Simulation summary

PBEsol on rescaled r2SCAN geometries predicts that an excess chlorine atom in a-W64B20N16 (mean across simulation boxes, uncorrected for zero-point motion) (remark: not checked against measurements; a most stable site has a host atom moved to another place, and a lower one may have been missed; a learned potential made the glass) has an absorption energy per atom at the most stable site relative to Cl2 gas of 0.60 eV. r2SCAN meta-GGA gives an excess fluorine atom in a-Hf41Si11N48 (one cell, lowest-energy site, neighbours Hf 2.07 Å, Hf 2.18 Å, N 2.77 Å, zero-point energy not included) (remark: not checked against measurements; a most stable site has a host atom moved to another place, and a lower one may have been missed; a learned potential made the glass) an absorption energy per atom at the most stable site relative to F2 gas of -5.23 eV. PBEsol on rescaled r2SCAN geometries predicts that an extra N atom in amorphous Mo2C (in one cell, at the most stable site, with nearby atoms Mo 2.06, Mo 2.10, Mo 2.11, Mo 2.13, Mo 2.13, Mo 2.24 Å away, without zero-point energy) (remark: not checked against measurements; a cell of the glass isn't fully settled; a learned potential made the glass) has an absorption energy per atom at the most stable site relative to N2 gas of -1.67 eV. RPBE on rescaled r2SCAN geometries gives an excess helium atom in a-W2N (mean across simulation boxes, uncorrected for zero-point motion) (remark: not checked against measurements; a cell of the glass isn't fully settled; a learned potential made the glass) a lowest solution energy per atom vs. He gas of 1.18 eV. r2SCAN meta-GGA predicts that an excess oxygen atom in a-Ni55W45 (in one cell, at the most stable site, with nearby atoms W 2.07, W 2.07, Ni 2.09, W 2.09, W 2.23 Å away, without zero-point energy) (remark: not checked against measurements; the glass itself settled at a site, which makes this unsure; a most stable site has a host atom moved to another place, and a lower one may have been missed; a learned potential made the glass) has a solution energy Es per dissolved atom at the energetically preferred site, from O2 gas (spin S = 1) of -2.17 eV. RPBE on rescaled r2SCAN geometries predicts that an excess oxygen atom in a-Ru46W28N26 (mean across simulation boxes, uncorrected for zero-point motion) (remark: not checked against measurements; a site's energy may be too low, if the glass itself settled; a most stable site has a host atom moved to another place, and a lower one may have been missed; the glass itself settled at a site, which makes this unsure; a learned potential made the glass) has a solution energy Es per dissolved atom at the energetically preferred site, from O2 gas (spin S = 1) of -1.73 eV. RPBE on rescaled r2SCAN geometries gives an extra F atom in amorphous Ru80P20 (mean over cells, without zero-point energy) (remark: not checked against measurements; a most stable site has a host atom moved to another place, and a lower one may have been missed; a learned potential made the glass) an absorption energy per atom at the most stable site relative to F2 gas of -0.32 eV. PBEsol on rescaled r2SCAN geometries gives an excess chlorine atom in a-W36Si14N50 (in one cell, at the most stable site, with nearby atoms W 2.54, W 2.75, N 2.77, N 2.85, W 3.18 Å away, without zero-point energy) (remark: not checked against measurements; a site's energy may be too low, if the glass itself settled; a learned potential made the glass) an absorption energy per atom at the most stable site relative to Cl2 gas of -1.49 eV. r2SCAN meta-GGA gives an excess chlorine atom in a-Ru70Ta30 (mean across simulation boxes, uncorrected for zero-point motion) (remark: not checked against measurements; a most stable site has a host atom moved to another place, and a lower one may have been missed; a learned potential made the glass) an absorption energy per atom at the most stable site relative to Cl2 gas of 0.94 eV. r2SCAN meta-GGA gives an excess carbon atom in a-Ta75Si25 (one cell, most favorable site, Ta–2.15/2.16/2.16/2.18/2.23/2.30 Å, ZPE neglected) (remark: not checked against measurements; a learned potential made the glass) a ΔE_sol per atom at the most stable site, referenced to diamond of -1.85 eV. PBEsol on rescaled r2SCAN geometries gives an excess nitrogen atom in a-Ti35Si22N43 (mean across simulation boxes, uncorrected for zero-point motion) (remark: not checked against measurements; a most stable site has a host atom moved to another place, and a lower one may have been missed; a learned potential made the glass) an absorption energy per atom at the most stable site relative to N2 gas of -1.97 eV. r2SCAN meta-GGA predicts that an excess hydrogen atom in a-Ta50C25N25 (single cell, lowest-energy site, Ta neighbors at 1.91, 2.01 and 2.02 Å, no ZPE) (remark: not checked against measurements; a learned potential made the glass) has an absorption energy per atom at the most stable site relative to H2 gas of -0.60 eV. r2SCAN meta-GGA predicts that an excess nitrogen atom in a-Ru70Ta30 (mean across simulation boxes, uncorrected for zero-point motion) (remark: not checked against measurements; the glass itself settled at a site, which makes this unsure; a most stable site has a host atom moved to another place, and a lower one may have been missed; a learned potential made the glass) has an absorption energy per atom at the most stable site relative to N2 gas of -1.14 eV. r2SCAN meta-GGA gives an excess nitrogen atom in a-Ta4N (one cell, most favorable site, Ta–2.14/2.15/2.18/2.20/2.27/2.30 Å, ZPE neglected) (remark: not checked against measurements; a learned potential made the glass) an absorption energy per atom at the most stable site relative to N2 gas of -2.82 eV. r2SCAN meta-GGA gives an excess nitrogen atom in a-Ru80P20 (single supercell, most stable site, Ru neighbour distances 1.94, 1.95, 1.97, 2.05, 2.17 Å, ZPE-uncorrected) (remark: not checked against measurements; a learned potential made the glass) an absorption energy per atom at the most stable site relative to N2 gas of 0.62 eV. PBEsol on rescaled r2SCAN geometries gives an excess chlorine atom in a-W4N (in one cell, at the most stable site, with nearby atoms W 2.39, W 2.43, W 2.53, W 2.54, W 2.55, W 2.61, W 2.95 Å away, without zero-point energy) (remark: not checked against measurements; a most stable site has a host atom moved to another place, and a lower one may have been missed; a learned potential made the glass) an absorption energy per atom at the most stable site relative to Cl2 gas of 0.67 eV. RPBE on rescaled r2SCAN geometries predicts that an excess nitrogen atom in a-Ta50C25N25 (single supercell, most stable site, Ta neighbour distances 2.02, 2.06, 2.12, 2.27, 2.58 Å, ZPE-uncorrected) (remark: not checked against measurements; a cell of the glass isn't fully settled; a most stable site has a host atom moved to another place, and a lower one may have been missed; a learned potential made the glass) has an absorption energy per atom at the most stable site relative to N2 gas of -1.53 eV. r2SCAN meta-GGA gives an extra C atom in amorphous Ru70Ta30 (in one cell, at the most stable site, with nearby atoms Ru 2.07, Ru 2.09, Ru 2.14, Ru 2.19, Ta 2.31, Ta 2.35, Ta 2.43 Å away, without zero-point energy) (remark: not checked against measurements; a learned potential made the glass) a ΔE_sol per atom at the most stable site, referenced to diamond of 0.09 eV. RPBE on rescaled PBEsol geometries predicts that an extra O atom in amorphous VN (begun with parallel moments, in one cell, at the most stable site, with nearby atoms V 1.96, V 1.98, V 2.01, V 2.10 Å away, without zero-point energy) (remark: not checked against measurements; a most stable site has a host atom moved to another place, and a lower one may have been missed; a learned potential made the glass) has a solution energy Es per dissolved atom at the energetically preferred site, from O2 gas (spin S = 1) of -2.85 eV. RPBE on rescaled r2SCAN geometries predicts that an extra Cl atom in amorphous TiSi (mean over cells, without zero-point energy) (remark: not checked against measurements; a site's energy may be too low, if the glass itself settled; a most stable site has a host atom moved to another place, and a lower one may have been missed; a learned potential made the glass) has an absorption energy per atom at the most stable site relative to Cl2 gas of 0.04 eV. r2SCAN meta-GGA gives an excess oxygen atom in a-Ru50Ti50 (mean across simulation boxes, uncorrected for zero-point motion) (remark: not checked against measurements; a learned potential made the glass) a solution energy Es per dissolved atom at the energetically preferred site, from O2 gas (spin S = 1) of -4.43 eV. PBEsol on rescaled r2SCAN geometries predicts that an excess fluorine atom in a-W36Si14N50 (mean across simulation boxes, uncorrected for zero-point motion) (remark: not checked against measurements; the glass itself settled at a site, which makes this unsure; a most stable site has a host atom moved to another place, and a lower one may have been missed; a cell of the glass isn't fully settled; a learned potential made the glass) has an absorption energy per atom at the most stable site relative to F2 gas of -3.88 eV. r2SCAN meta-GGA predicts that an excess sulfur atom in a-TiN (one cell, most favorable site, Ti–2.43/2.46/2.47/2.48/2.52/2.59 Å, ZPE neglected) (remark: not checked against measurements; a site's energy may be too low, if the glass itself settled; a most stable site has a host atom moved to another place, and a lower one may have been missed; a learned potential made the glass) has a solution energy Es per dissolved atom at the energetically preferred site, from S2 gas (spin S = 1) of -2.82 eV. r2SCAN meta-GGA gives an excess bromine atom in a-Ru50Ta50 (in one cell, at the most stable site, with nearby atoms Ru 2.43, Ru 2.49, Ta 2.50, Ru 2.63, Ta 2.65, Ta 2.72, Ta 3.20 Å away, without zero-point energy) (remark: not checked against measurements; a most stable site has a host atom moved to another place, and a lower one may have been missed; a learned potential made the glass) an absorption energy per atom at the most stable site relative to Br2 gas of 1.58 eV. r2SCAN meta-GGA predicts that an extra N atom in amorphous Ru37Ta37N26 (in one cell, at the most stable site, with nearby atoms Ta 1.97, Ta 2.02, Ta 2.04, Ru 2.24, Ru 2.27 Å away, without zero-point energy) (remark: not checked against measurements; a learned potential made the glass) has an absorption energy per atom at the most stable site relative to N2 gas of -1.05 eV. RPBE on rescaled r2SCAN geometries gives an excess boron atom in a-Ti35Al15N50 (in one cell, at the most stable site, with nearby atoms N 1.44, Ti 2.06, Al 2.19, Ti 2.19, Ti 2.24, Ti 2.38 Å away, without zero-point energy) (remark: not checked against measurements; a site's energy may be too low, if the glass itself settled; a cell of the glass isn't fully settled; a most stable site has a host atom moved to another place, and a lower one may have been missed; a learned potential made the glass) a minimum solution energy over sites, per atom, relative to α-rhombohedral B of -0.64 eV. PBEsol on rescaled r2SCAN geometries gives an excess oxygen atom in a-Ti42C17N41 (mean across simulation boxes, uncorrected for zero-point motion) (remark: not checked against measurements; a most stable site has a host atom moved to another place, and a lower one may have been missed; a cell of the glass isn't fully settled; a learned potential made the glass) a solution energy Es per dissolved atom at the energetically preferred site, from O2 gas (spin S = 1) of -3.90 eV. RPBE on rescaled r2SCAN geometries predicts that an excess oxygen atom in a-W36Si14N50 (in one cell, at the most stable site, with nearby atoms Si 1.67, W 2.20, W 2.51, W 2.58 Å away, without zero-point energy) (remark: not checked against measurements; a learned potential made the glass) has a solution energy Es per dissolved atom at the energetically preferred site, from O2 gas (spin S = 1) of -3.52 eV. PBEsol on rescaled r2SCAN geometries gives an excess boron atom in a-TiSi (mean across simulation boxes, uncorrected for zero-point motion) (remark: not checked against measurements; a learned potential made the glass) a minimum solution energy over sites, per atom, relative to α-rhombohedral B of -0.79 eV. PBEsol on rescaled r2SCAN geometries predicts that an extra S atom in amorphous Ru50Ta50 (in one cell, at the most stable site, with nearby atoms Ru 2.26, Ru 2.27, Ru 2.36, Ta 2.36, Ta 2.52, Ta 2.53, Ru 2.63 Å away, without zero-point energy) (remark: not checked against measurements; a learned potential made the glass) has a solution energy Es per dissolved atom at the energetically preferred site, from S2 gas (spin S = 1) of -2.11 eV. RPBE on rescaled r2SCAN geometries predicts that an excess carbon atom in a-Ta2N (one cell, most favorable site, Ta–2.15/2.16/2.18/2.22/2.25/2.30 Å, ZPE neglected) (remark: not checked against measurements; a most stable site has a host atom moved to another place, and a lower one may have been missed; a learned potential made the glass) has a ΔE_sol per atom at the most stable site, referenced to diamond of -1.74 eV. PBEsol on rescaled r2SCAN geometries predicts that an extra F atom in amorphous Ru72B28 (in one cell, at the most stable site, with nearby atoms Ru 2.18, Ru 2.23, Ru 2.27, B 2.44, Ru 2.70, Ru 2.74, Ru 2.75 Å away, without zero-point energy) (remark: not checked against measurements; a site's energy may be too low, if the glass itself settled; a most stable site has a host atom moved to another place, and a lower one may have been missed; a learned potential made the glass) has an absorption energy per atom at the most stable site relative to F2 gas of -0.56 eV.